## Pd3P2S8 [P-3m1], on the r2SCAN+rVV10 structure
r2SCAN+rVV10 with independent particles and HSE06's gap, where absorption reaches 1 per μm results
remark: by direct transitions alone, 0.20 eV above the indirect gap
calculated optical bandgap: 2.80 eV
experiment: optical gap = 2.2 eV (trigonal, approximate)